DFT results

crystal & system & functional & remark & mean distance between barium and its coordinating neighbours [angstrom] & length of the shortest bond to any barium atom [angstrom] & CN_eff(Ba) & maximum displacement of barium atoms from their ideal sites [angstrom] & mean distance between tin and its coordinating neighbours [angstrom] & length of the shortest bond to any tin atom [angstrom] \\
\hline
(110) superlattice composed of the perovskites BaTiO3 and BaSnO3 & period: 1 + 1 cation planes, stress: zero, space group: P4mm & r2SCAN+rVV10 & not checked against measurements & 2.873 & 2.848 & 11.9 & 0.06 & 2.067 & 2.055 \\